Calculated properties

YPd5Sn (P4/mmm) by r²SCAN -> lattice constant a 4.099 Å, lattice constant c 7.490 Å
LiAg3Ru2O6(010) surface (C2/m), 8.9 Å thin film by LDA (remark: doubtful) -> work function 5.27 eV
SiO2 (P212121), Pt substituting for Si (site 1 of 2), 12.5% Pt by PBEsol -> calculated widest gap near the Fermi level 3.057 eV, calculated gap between filled and empty levels 0.305 eV [observed: undoped SiO2 (amorphous): band gap = 8.9 eV (approximate)]
LaCdIn2Al4 (P4/mmm) by PET-OMAD-S (machine-learned potential) -> formation energy -0.03 eV/atom
In2TeS (Pmn21), (110) surface, 6.3 Å film by HSE06 -> electron affinity 3.46 eV
caesium hexachloroosmate(110) surface (Fm-3m), 10.8 Å thin film by PBEsol -> work function 5.20 eV
CoGa2Al6 (Immm), (010) surface, 11.9 Å film by LDA -> calculated band gap 0.00 eV
MgLaAgSi2 (I-4m2), neutral point defect V(Ag), 25-atom supercell, elemental reference states by PET-OMAD-S (machine-learned potential) -> formation energy 1.21 eV
RbK2I3 (Immm) by HSE06 -> calculated band gap 4.83 eV
RuCoNi2Si8 (I4/mmm), neutral point defect V(Si) (site 1 of 2), 24-atom host supercell by PBEsol (remark: doubtful: it relaxed to a cell whose proportions differ from the given one's by over 8%) -> density of states within about 0.4 eV of the Fermi level 0.352 states/eV per atom
Sr2AuP (R3m) by PET-OMat-S (machine-learned potential) -> volume 32.4 Å³/atom
Ca2Zn2SiGe (P-6m2), neutral point defect V(Zn) (next to 3 Si), 24-atom supercell, elemental reference states by PBEsol -> formation energy 1.59 eV